Simulation summary

formula; symmetry; system; theory; remark; EA [eV]
(100) Pb2AgClBr4 surface; C2/m; film 5.9 angstroms in thickness; PBEsol; -; 3.79
Cs2TiF4Cl2; C2/m; (010) surface, 3.4 Å film; LDA; -; 3.67
WMoS3Se; Cm; sheet, 2 layers; rVV10; doubtful; 4.91
(110) cubic AlNaCs2F6 surface; Fm-3m; film 12.1 angstroms in thickness; HSE06; -; 1.36
Hf3S3Se2Te; R3; sheet, 1 layer; LDA; doubtful; 5.18
AlP3; R-3m; (11-20) surface, 10.6 Å film; HSE06; -; 4.96
Sn3S4Se2; C2/m; two-dimensional crystal, 1-layer-thick film; LDA; -; 5.40
potassium platinum hydride (K2PtH4); P4_2/mnm; (100) face, film 11.1 angstroms in thickness; HISS; -; 1.30
zirconium lead oxide (ZrPbO4); I4_1/a; (110) face, film 3.7 angstroms in thickness; HSE06; -; 5.16
barium strontium tungsten oxide (Ba2SrWO6); C2/m; (010) face, film 12.0 angstroms in thickness; r²SCAN+D3(BJ)-ATM; -; 1.85
CsInBr3; P-1; (010) surface, 7.5 Å film; r2SCAN; -; 2.62
zinc molybdenum fluoride (ZnMoF6); -; two-dimensional crystal; r²SCAN+rVV10; -; 6.00
lithium oxide (Li2O); P4_2/mnm; (101) face, film 12.4 angstroms in thickness; HSE06; -; 0.82
TaAsO5; P4/n; (100) surface, 16.6 Å film; HSE06; -; 4.56
(11-20) ordered Cd0.2Zn0.8Se0.4Te0.6 surface; R3m; film 8.4 angstroms in thickness; HISS; -; 3.36
(100) AlB2PAs2 surface; Imm2; film 8.8 angstroms in thickness; HSE12s; -; 4.59
ZnB2C8N8; P-3m1; two-dimensional crystal, 1-layer-thick film; SCAN+rVV10; -; 4.38
Ca3FeN3; Cmcm; (001) surface, 12.4 Å film; r2SCAN; -; 2.86
zinc phosphide (ZnP2); Pna2_1; (100) face, film 18.4 angstroms in thickness; r2SCAN; -; 3.56
barium copper oxide (Ba2Cu2O3); C2/m; (100) face, film 12.9 angstroms in thickness; rVV10; -; 1.99
lead tin selenide (Pb5Sn2Se7); C2/m; (001) face, film 9.5 angstroms in thickness; HISS; -; 3.92
rubidium thallium iodide (RbTlI2); R-3m; (10-10) face, film 7.2 angstroms in thickness; PBEsol; -; 1.96
Ba4Bi2S; C2/m; (110) surface, 8.9 Å film; HSE06; -; 2.00
strontium silver telluride (SrAg2Te2); C2/c; (001) face, film 10.1 angstroms in thickness; optPBE-vdW; -; 3.45